Relaxed structures from a DFT study of interstitial Co at the perfect screw dislocation in Si (Fd-3m)

They can include metastable forms and reference structures, such as a clean host or a free molecule. Learned potentials proposed many of the starting structures, and made any amorphous part.

The defect in the dipole's cell (CoSi576, charge +1, net moment 2 μB), relaxed in r2SCAN:
577
Lattice="20.3435 -18.8596 1.9249 19.8426 18.8596 -1.9245 0 0 15.3992" pbc="T T T"
Si 28.893 9.817 -0.96
Si 13.286 8.963 -0.685
Si 26.658 9.08 -0.739
Si 24.434 5.953 -0.55
Si 13.279 6.608 -0.624
Si 15.505 9.772 -0.551
Si 24.412 13.01 -0.577
Si 17.761 5.878 -0.463
Si 19.979 6.685 -0.457
Si 19.973 9.042 -0.496
Si 22.194 9.846 -0.54
Si 15.506 12.129 -0.517
Si 22.189 12.205 -0.486
Si 17.724 12.933 -0.444
Si 17.787 3.524 -0.326
Si 17.703 15.288 -0.312
Si 19.913 16.105 -0.292
Si 13.566 -0.453 0.047
Si 15.73 0.365 -0.033
Si 39.058 0.386 0.01
Si 19.848 18.457 -0.044
Si 5.594 0.441 0.081
Si 28.76 0.523 0.283
Si 24.646 -3.483 0.37
Si 13.502 -2.811 0.358
Si 5.485 2.786 0.36
Si 34.526 3.472 0.387
Si 32.307 2.649 0.509
Si 11.317 -3.701 0.642
Si 26.948 -2.736 0.65
Si 7.716 3.508 0.61
Si 11.307 -6.02 0.717
Si 7.711 5.883 0.708
Si 30.027 6.683 0.84
Si 29.149 -9.044 0.925
Si 29.156 -6.682 0.851
Si 30.028 9.039 0.918
Si 9.055 -6.684 1.041
Si 9.93 9.01 0.98
Si 9.927 6.647 1.054
Si 31.367 -5.905 1.195
Si 27.794 3.717 1.229
Si 27.777 6.032 1.162
Si 12.164 9.757 1.197
Si 25.546 9.851 1.235
Si 31.365 -3.53 1.289
Si 14.408 5.844 1.347
Si 25.545 12.216 1.298
Si 6.762 -2.664 1.377
Si 12.201 2.677 1.35
Si 16.63 6.646 1.438
Si 23.32 6.711 1.397
Si 16.626 9.002 1.39
Si 23.318 9.069 1.368
Si 18.846 9.807 1.43
Si 14.385 12.912 1.397
Si 4.544 -3.486 1.499
Si 33.592 -2.802 1.534
Si 25.581 2.942 1.495
Si 14.422 3.486 1.491
Si 21.101 5.907 1.475
Si 18.839 12.163 1.475
Si 21.056 12.968 1.463
Si 10.282 -0.549 1.602
Si 18.909 2.739 1.633
Si 21.12 3.55 1.605
Si 21.028 15.323 1.605
Co 25.408 -1.58 1.845
Si 33.466 -0.458 1.811
Si 25.427 0.636 1.758
Si 23.311 -0.321 1.88
Si 2.195 0.416 1.907
Si 12.401 0.353 1.882
Si 18.98 0.389 1.897
Si 35.693 0.359 1.911
Si 16.775 -0.429 1.951
Si 6.674 -0.339 2.028
Si 19.156 -16.121 2.181
Si 21.367 -15.306 2.203
Si 21.247 -3.525 2.208
Si 16.829 -2.781 2.185
Si 21.347 -12.951 2.335
Si 19.089 -6.694 2.341
Si 14.618 -3.587 2.289
Si 23.459 -2.746 2.269
Si 35.654 2.703 2.264
Si 4.359 3.573 2.287
Si 16.882 -12.218 2.373
Si 23.565 -12.149 2.412
Si 16.876 -9.859 2.424
Si 23.567 -9.791 2.446
Si 19.099 -9.053 2.384
Si 14.633 -5.942 2.42
Si 21.312 -5.888 2.357
Si 14.658 -13.024 2.462
Si 25.81 -6.639 2.537
Si 10.153 -2.773 2.51
Si 12.419 -9.086 2.621
Si 25.789 -8.993 2.587
Si 12.419 -6.738 2.629
Si 28.136 -3.581 2.648
Si 31.148 3.47 2.552
Si 28.062 -5.925 2.748
Si 8.811 2.868 2.657
Si 31.148 5.839 2.691
Si 28.765 0.531 2.78
Si 8.708 0.562 2.932
Si 28.895 9.831 2.897
Si 7.935 -5.866 3.033
Si 11.059 5.847 3.049
Si 32.515 -6.752 3.117
Si 28.899 2.842 3.075
Si 26.663 9.078 3.14
Si 7.945 -3.497 3.154
Si 11.059 3.481 3.185
Si 13.283 6.633 3.233
Si 26.665 6.719 3.151
Si 13.279 8.995 3.172
Si 30.3 -2.793 3.263
Si 24.438 5.945 3.322
Si 15.505 9.78 3.301
Si 22.191 9.839 3.309
Si 15.5 12.136 3.335
Si 24.408 13 3.262
Si 17.754 5.871 3.385
Si 19.974 6.678 3.391
Si 19.969 9.035 3.352
Si 22.187 12.197 3.361
Si 17.718 12.941 3.408
Si 34.718 -3.592 3.453
Si 3.394 -2.718 3.482
Si 15.559 2.699 3.473
Si 22.238 2.763 3.548
Si 17.775 3.514 3.521
Si 24.443 3.588 3.46
Si 17.695 15.297 3.543
Si 36.928 -2.785 3.553
Si 26.725 -0.44 3.618
Si 19.905 16.108 3.564
Si 3.239 -0.377 3.822
Si 36.871 -0.432 3.783
Si 15.6 0.357 3.827
Si 22.278 0.407 3.826
Si 39.079 0.385 3.834
Si 19.829 18.459 3.83
Si 13.376 -0.459 3.929
Si 20.087 -0.399 3.853
Si 5.404 0.436 3.9
Si 32.48 0.351 3.857
Si 22.493 -16.094 4.102
Si 18.029 -15.346 4.139
Si 17.942 -3.571 4.126
Si 20.148 -2.748 4.116
Si 30.358 -0.556 4.137
Si 24.661 -3.517 4.245
Si 13.488 -2.803 4.208
Si 5.471 2.795 4.213
Si 34.517 3.485 4.25
Si 18.005 -12.989 4.277
Si 24.687 -12.933 4.34
Si 20.226 -12.182 4.269
Si 20.22 -9.824 4.311
Si 15.753 -6.729 4.333
Si 22.439 -6.662 4.306
Si 17.97 -5.926 4.26
Si 13.537 -12.247 4.433
Si 15.756 -9.086 4.365
Si 22.442 -9.022 4.355
Si 24.668 -5.877 4.413
Si 26.891 -2.726 4.373
Si 32.295 2.677 4.389
Si 26.91 -12.155 4.513
Si 13.537 -9.892 4.499
Si 26.915 -9.801 4.531
Si 11.257 -3.526 4.457
Si 7.656 3.683 4.498
Si 11.266 -5.9 4.554
Si 7.67 6.001 4.577
Si 29.17 -6.723 4.732
Si 30.019 6.649 4.682
Si 29.15 -9.072 4.789
Si 9.937 9.01 4.842
Si 30.019 9.013 4.761
Si 9.05 -6.666 4.9
Si 9.924 6.655 4.907
Si 31.415 -6.034 5.036
Si 27.804 5.879 5.025
Si 31.447 -3.715 5.125
Si 27.812 3.502 5.118
Si 12.164 9.769 5.079
Si 25.532 9.874 5.084
Si 6.771 -2.696 5.198
Si 12.21 2.649 5.229
Si 14.407 5.832 5.196
Si 16.626 9 5.239
Si 23.313 9.071 5.219
Si 25.531 12.228 5.152
Si 4.55 -3.502 5.337
Si 14.429 3.469 5.346
Si 21.095 5.907 5.322
Si 16.629 6.641 5.288
Si 23.311 6.713 5.252
Si 18.848 9.806 5.278
Si 18.843 12.164 5.322
Si 14.388 12.911 5.26
Si 21.062 12.972 5.311
Si 33.618 -2.815 5.393
Si 25.589 2.757 5.357
Si 8.687 0.532 5.454
Si 18.901 2.739 5.478
Si 21.113 3.55 5.453
Si 21.039 15.33 5.451
Si 25.685 0.399 5.597
Si 33.657 -0.454 5.689
Si 6.569 -0.372 5.733
Si 23.457 -0.383 5.744
Si 18.958 0.387 5.727
Si 16.771 -0.435 5.755
Si 2.193 0.415 5.806
Si 35.823 0.361 5.766
Si 12.297 0.323 5.876
Si 19.163 -16.125 6.025
Si 21.375 -15.315 6.049
Si 16.819 -2.785 6.028
Si 14.61 -3.596 6.134
Si 21.292 -3.536 6.059
Si 23.509 -2.722 6.103
Si 35.674 2.701 6.105
Si 4.356 3.574 6.143
Si 21.352 -12.959 6.183
Si 16.881 -12.214 6.226
Si 19.098 -9.053 6.236
Si 19.091 -6.696 6.194
Si 21.312 -5.891 6.207
Si 14.66 -13.017 6.323
Si 23.571 -12.157 6.262
Si 16.876 -9.856 6.277
Si 23.565 -9.8 6.295
Si 14.63 -5.95 6.261
Si 12.407 -9.092 6.443
Si 25.794 -9.026 6.433
Si 12.407 -6.734 6.431
Si 25.794 -6.665 6.378
Si 28.03 -3.526 6.436
Si 8.819 2.754 6.366
Si 31.123 3.481 6.431
Si 10.162 -2.883 6.503
Si 31.135 5.85 6.55
Si 28.021 -5.889 6.569
Si 30.358 -0.584 6.66
Si 28.891 9.813 6.74
Si 10.263 -0.578 6.781
Si 7.918 -5.862 6.892
Si 30.271 -2.89 6.948
Si 11.042 5.841 6.896
Si 26.654 6.722 6.949
Si 32.512 -6.737 7.021
Si 7.915 -3.496 7.032
Si 11.028 3.474 7.011
Si 13.286 8.962 7.02
Si 26.657 9.072 6.96
Si 28.915 2.754 7.068
Si 13.278 6.607 7.079
Si 24.412 13.01 7.123
Si 17.761 5.877 7.236
Si 24.442 5.917 7.153
Si 19.98 6.682 7.243
Si 19.973 9.04 7.203
Si 15.505 9.771 7.152
Si 22.194 9.846 7.16
Si 15.506 12.129 7.187
Si 22.189 12.205 7.214
Si 34.721 -3.595 7.316
Si 3.413 -2.719 7.324
Si 15.577 2.705 7.331
Si 24.453 3.556 7.274
Si 17.723 12.934 7.258
Si 36.926 -2.783 7.418
Si 22.238 2.763 7.387
Si 17.787 3.523 7.375
Si 17.704 15.289 7.392
Si 19.913 16.106 7.411
Si 32.392 0.321 7.562
Si 22.281 0.41 7.62
Si 13.565 -0.454 7.747
Si 3.369 -0.375 7.68
Si 20.075 -0.405 7.675
Si 26.664 -0.383 7.672
Si 36.869 -0.433 7.681
Si 15.728 0.364 7.669
Si 39.059 0.387 7.709
Si 19.848 18.458 7.656
Si 5.593 0.442 7.781
Si 20.154 -2.754 7.946
Si 22.487 -16.091 7.963
Si 18.04 -15.339 7.984
Si 17.942 -3.566 7.97
Si 28.777 0.53 7.975
Si 18.012 -12.985 8.124
Si 20.23 -12.18 8.115
Si 17.965 -5.922 8.108
Si 24.65 -3.508 8.09
Si 13.5 -2.812 8.059
Si 5.484 2.787 8.061
Si 34.525 3.47 8.087
Si 24.688 -12.93 8.2
Si 20.222 -9.824 8.159
Si 15.751 -9.083 8.216
Si 22.443 -9.022 8.204
Si 15.745 -6.726 8.184
Si 22.438 -6.665 8.155
Si 26.87 -2.699 8.249
Si 32.306 2.647 8.207
Si 13.525 -12.231 8.286
Si 13.523 -9.867 8.347
Si 24.66 -5.866 8.253
Si 11.316 -3.703 8.342
Si 7.715 3.51 8.312
Si 26.904 -12.132 8.412
Si 26.91 -9.783 8.408
Si 11.306 -6.022 8.417
Si 7.709 5.886 8.412
Si 30.016 6.67 8.541
Si 29.147 -9.042 8.633
Si 29.151 -6.679 8.561
Si 30.022 9.029 8.617
Si 9.055 -6.687 8.741
Si 9.925 9.018 8.686
Si 9.924 6.653 8.76
Si 31.364 -5.906 8.896
Si 27.75 3.685 8.933
Si 27.764 6.004 8.861
Si 12.162 9.76 8.9
Si 25.547 9.849 8.933
Si 31.36 -3.531 8.993
Si 14.409 5.843 9.048
Si 25.545 12.214 8.997
Si 6.762 -2.664 9.077
Si 12.202 2.675 9.051
Si 16.631 6.645 9.137
Si 23.325 6.703 9.089
Si 16.627 9.001 9.09
Si 23.32 9.062 9.064
Si 18.847 9.807 9.129
Si 14.381 12.912 9.1
Si 4.544 -3.486 9.199
Si 33.589 -2.803 9.238
Si 25.566 2.792 9.21
Si 14.422 3.485 9.192
Si 21.104 5.903 9.172
Si 18.84 12.162 9.175
Si 21.057 12.97 9.162
Si 10.281 -0.55 9.302
Si 18.913 2.736 9.33
Si 21.124 3.546 9.301
Si 21.03 15.324 9.305
Si 33.474 -0.458 9.509
Si 25.495 0.433 9.507
Si 16.777 -0.432 9.649
Si 23.332 -0.382 9.6
Si 2.195 0.418 9.607
Si 12.4 0.351 9.582
Si 18.982 0.385 9.596
Si 35.698 0.36 9.61
Si 6.673 -0.339 9.728
Si 19.156 -16.121 9.88
Si 21.367 -15.305 9.903
Si 21.277 -3.54 9.904
Si 16.83 -2.785 9.883
Si 23.486 -2.722 9.944
Si 21.347 -12.95 10.035
Si 19.088 -6.701 10.04
Si 14.618 -3.59 9.988
Si 35.655 2.704 9.963
Si 4.36 3.577 9.987
Si 16.881 -12.221 10.073
Si 23.565 -12.147 10.112
Si 16.874 -9.862 10.124
Si 23.566 -9.789 10.146
Si 19.096 -9.058 10.083
Si 14.632 -5.945 10.12
Si 21.306 -5.894 10.052
Si 14.657 -13.026 10.161
Si 25.792 -6.627 10.226
Si 10.152 -2.774 10.21
Si 12.414 -9.091 10.32
Si 25.785 -8.983 10.287
Si 12.417 -6.742 10.329
Si 28.042 -3.493 10.3
Si 31.155 3.481 10.25
Si 28.028 -5.862 10.419
Si 8.812 2.867 10.357
Si 31.153 5.847 10.39
Si 28.798 0.56 10.497
Si 8.708 0.561 10.632
Si 28.894 9.829 10.596
Si 7.934 -5.868 10.732
Si 11.059 5.846 10.747
Si 32.509 -6.749 10.82
Si 28.906 2.866 10.772
Si 26.662 6.718 10.846
Si 26.663 9.075 10.838
Si 7.945 -3.498 10.853
Si 30.25 -2.772 10.933
Si 11.06 3.48 10.885
Si 13.283 6.633 10.933
Si 13.28 8.996 10.872
Si 24.439 5.935 11.014
Si 19.971 9.035 11.049
Si 15.505 9.78 11
Si 22.192 9.84 11.002
Si 15.5 12.136 11.034
Si 24.409 12.999 10.961
Si 24.451 3.579 11.133
Si 17.756 5.87 11.082
Si 19.975 6.679 11.086
Si 22.188 12.197 11.058
Si 17.718 12.941 11.108
Si 34.712 -3.592 11.156
Si 3.395 -2.717 11.182
Si 15.562 2.697 11.171
Si 22.241 2.771 11.247
Si 17.777 3.514 11.218
Si 17.695 15.297 11.242
Si 36.924 -2.784 11.256
Si 19.906 16.109 11.264
Si 26.759 -0.335 11.388
Si 3.239 -0.377 11.521
Si 20.095 -0.401 11.548
Si 36.872 -0.431 11.485
Si 15.6 0.355 11.524
Si 22.282 0.421 11.51
Si 39.079 0.386 11.536
Si 19.829 18.459 11.531
Si 13.376 -0.461 11.628
Si 5.404 0.437 11.599
Si 32.496 0.355 11.555
Si 22.493 -16.091 11.802
Si 18.03 -15.345 11.838
Si 17.949 -3.569 11.823
Si 20.158 -2.752 11.798
Si 30.376 -0.547 11.829
Si 24.631 -3.484 11.932
Si 13.489 -2.804 11.907
Si 5.471 2.796 11.912
Si 34.52 3.488 11.949
Si 18.006 -12.988 11.977
Si 24.687 -12.928 12.04
Si 20.227 -12.179 11.969
Si 20.221 -9.821 12.011
Si 15.756 -6.727 12.033
Si 22.439 -6.656 12.003
Si 17.974 -5.924 11.959
Si 13.54 -12.242 12.132
Si 15.758 -9.083 12.065
Si 22.443 -9.015 12.055
Si 24.66 -5.845 12.106
Si 26.843 -2.651 12.066
Si 32.298 2.68 12.085
Si 26.908 -12.145 12.215
Si 13.539 -9.889 12.199
Si 26.909 -9.787 12.231
Si 11.257 -3.527 12.156
Si 7.656 3.685 12.197
Si 11.266 -5.901 12.253
Si 7.67 6.004 12.273
Si 29.145 -6.673 12.414
Si 30.021 6.653 12.381
Si 29.137 -9.036 12.482
Si 9.934 9.021 12.528
Si 30.021 9.017 12.46
Si 9.051 -6.667 12.599
Si 9.923 6.663 12.599
Si 31.4 -6.02 12.731
Si 27.805 5.889 12.723
Si 31.407 -3.701 12.804
Si 27.812 3.514 12.815
Si 12.161 9.775 12.774
Si 25.532 9.875 12.781
Si 6.772 -2.696 12.897
Si 12.212 2.647 12.927
Si 14.409 5.831 12.894
Si 23.31 6.721 12.936
Si 16.628 8.999 12.938
Si 23.312 9.076 12.914
Si 25.532 12.229 12.851
Si 4.551 -3.503 13.036
Si 14.431 3.469 13.044
Si 21.094 5.915 13.02
Si 16.631 6.64 12.986
Si 18.849 9.805 12.976
Si 18.844 12.163 13.02
Si 14.385 12.913 12.956
Si 21.064 12.971 13.009
Si 33.595 -2.811 13.087
Si 25.58 2.793 13.055
Si 21.112 3.561 13.144
Si 21.04 15.328 13.149
Si 8.688 0.532 13.152
Si 18.902 2.741 13.175
Si 25.675 0.447 13.336
Si 33.657 -0.453 13.392
Si 6.569 -0.372 13.432
Si 23.453 -0.367 13.434
Si 18.957 0.39 13.416
Si 16.771 -0.434 13.451
Si 2.193 0.415 13.506
Si 35.824 0.362 13.469
Si 12.298 0.322 13.575
Si 19.164 -16.123 13.725
Si 21.376 -15.312 13.749
Si 16.823 -2.784 13.723
Si 14.613 -3.594 13.833
Si 21.287 -3.528 13.755
Si 23.498 -2.706 13.798
Si 35.674 2.703 13.805
Si 4.356 3.574 13.842
Si 21.353 -12.955 13.883
Si 16.883 -12.211 13.926
Si 19.1 -9.049 13.936
Si 19.096 -6.692 13.895
Si 21.317 -5.883 13.907
Si 14.662 -13.015 14.022
Si 23.572 -12.151 13.963
Si 16.879 -9.854 13.976
Si 23.566 -9.792 13.996
Si 14.631 -5.949 13.96
Si 12.408 -9.089 14.142
Si 25.79 -9.004 14.135
Si 12.408 -6.732 14.13
Si 25.786 -6.635 14.076
Si 28.003 -3.468 14.12
Si 8.82 2.754 14.063
Si 31.125 3.478 14.128
Si 10.163 -2.883 14.202
Si 31.135 5.851 14.248
Si 28.007 -5.849 14.274
Si 30.352 -0.57 14.351
Si 10.264 -0.578 14.48
Si 7.918 -5.861 14.591
Si 30.26 -2.872 14.65
Si 11.043 5.843 14.589
Si 26.657 6.731 14.647
Si 32.507 -6.73 14.714
Si 7.916 -3.496 14.732
Si 11.028 3.475 14.706
Si 28.914 2.752 14.759
Si 34.713 -3.593 15.007
Si 3.414 -2.72 15.023
Si 15.578 2.706 15.03
Si 24.431 3.601 14.952
Si 36.922 -2.783 15.113
Si 22.226 2.78 15.084
Si 32.387 0.326 15.263
Si 22.268 0.429 15.297
Si 3.37 -0.376 15.379
Si 20.067 -0.392 15.369
Si 26.636 -0.371 15.379
Si 36.869 -0.433 15.383
Si 20.148 -2.741 15.635
Si 22.488 -16.09 15.663
Si 18.041 -15.337 15.684
Si 17.939 -3.563 15.671
Si 18.014 -12.983 15.824
Si 20.232 -12.176 15.815
Si 17.966 -5.919 15.807
Si 24.689 -12.929 15.898
Si 20.226 -9.818 15.859
Si 15.752 -9.081 15.915
Si 22.447 -9.012 15.906
Si 15.746 -6.724 15.884
Si 22.448 -6.65 15.857
Si 13.526 -12.231 15.985
Si 13.524 -9.865 16.047
Si 24.674 -5.848 15.979
Si 26.905 -12.131 16.109
Si 26.911 -9.78 16.102
